Calculated properties

Q: What does r2SCAN give for AgSeF6 in Fm-3m?
A: The interband ε2 (3 eV) is 0.03 and the interband ε2 (5 eV) is 0.25.

Q: What does r2SCAN give for Ce2 Eu1 F4 S2 in I4/mmm?
A: The permittivity at 633 nm (ε1) is 4.6 and the permittivity at 633 nm (ε2) is 0.21.

Task: estimate the r2SCAN result for Ag1 Ba1 Cd2 in Cmcm.
Answer: volume 27.5 Å³/atom

Q: What does r2SCAN+rVV10 give for cesium antimony bromide in P-3m1?
A: The mean electron mass is 0.43 m_e.